DFT results

r2SCAN predicts that substitutional Na (Na_Ge) in diamond-cubic germanium (q = -3, Na displaced from the lattice site on relaxation, similar to a vacancy–interstitial complex) has a d(Na–Ge) for the nearest Ge atom among the neighbours of Na and of its original site of 2.76 angstrom, a length of each of the 2nd through 3rd shortest Na–Ge contacts, counting neighbors of Na and of its unrelaxed position of 2.78 angstrom, a 4th shortest Na···Ge contact distance among Ge atoms adjacent to Na or to its initial position of 2.80 angstrom, a 5th shortest Na···Ge contact distance among Ge atoms adjacent to Na or to its initial position of 3.18 angstrom and a length of the 6th to 7th shortest Na···Ge contacts among Ge atoms neighboring Na or its site before relaxation of 3.24 angstrom.